Calculated properties

- SiMe2Cl2 adsorbed on bare TiN(100), coverage 0.86 per nm², reacted: split into SiC2H6Cl (on Ti) and Cl (on Ti), 1 Si-Cl bond opened: rev-vdW-DF2 (remark: the same calculation in r2SCAN+rVV10 missed its lab check; other products may be lower) reaction energy for chemisorption from the gas, with reaction at the surface (negative = exothermic) -1.46 eV